Computed values

We ran r²SCAN on Pd5TiSc4 in P4/mmm and found that its plasma energy is 5.25 eV, its Fermi velocity v_F (rms) is 4.97 ×10⁵ m/s, its interconnect figure of merit ρλ is 9.70 ×10⁻¹⁶ Ω m², its minimum plasma frequency is 3.99 eV, its largest principal value of ω_p is 5.78 eV and its ρ_0λ along the best axis is 8.32 ×10⁻¹⁶ Ω m².
When ScPdZn in Cmcm is calculated with r²SCAN (remark: metallic, and in good metals electrons carry most of the heat), the electronic thermal conductivity from the Wiedemann–Franz law at 300 K is 42 W m⁻¹ K⁻¹, the ratio of bulk to shear moduli (K/G) is 2.47, the longitudinal wave speed c_L is 5.00 km/s, the v_t is 2.57 km/s, the Debye velocity is 2.87 km/s, the Θ_D is 332 K and the minimum lattice thermal conductivity κ_min is 0.85 W m⁻¹ K⁻¹.
When IrTi3N in Cmcm is calculated with r²SCAN, the shear modulus μ is 113 GPa, the tensile modulus is 290 GPa, the Poisson's ratio (μ) is 0.28, the crystal density is 8.65 g cm⁻³, the bulk modulus −V(∂P/∂V) is 217 GPa and the universal anisotropic index is 0.15.
When InZr3N in C2/m is calculated with r²SCAN, the resistivity × MFP, worst axis is 43.0 ×10⁻¹⁶ Ω m².
We ran r²SCAN on SnSbO4 in I4_1md and found that its principal EFG component V_zz at the Sn site is -5.54 ×10²¹ V/m², its η_Q(Sn) is 0.77, its principal EFG component V_zz at the Sb site is 6.20 ×10²¹ V/m², its η_Q(Sb) is 0.02, its absolute value of the nuclear quadrupole coupling constant of antimony is 81.3 MHz and its highest-frequency Sb NQR line is 24.4 MHz.
We ran r²SCAN on PdRhMg2 in P4/mmm and found that its average Bader charge of Mg is 1.58 e, its average Bader charge of Rh is -1.75 e and its average Bader charge of Pd is -1.42 e.
We ran r²SCAN+rVV10 on SnCrS2 in P2_1/m and found that its cell volume per atom is 21 Å3/atom.
We ran r²SCAN on InPdMg2 in P6_3/mmc and found that its principal EFG component V_zz at the Mg site is -0.73 ×10²¹ V/m², its η_Q(Mg) is 0.00, its absolute value of the nuclear quadrupole coupling constant of magnesium is 3.52 MHz, its highest-frequency Mg NQR line is 1.06 MHz, its principal EFG component V_zz at the Pd site is 1.29 ×10²¹ V/m² and its η_Q(Pd) is 0.00.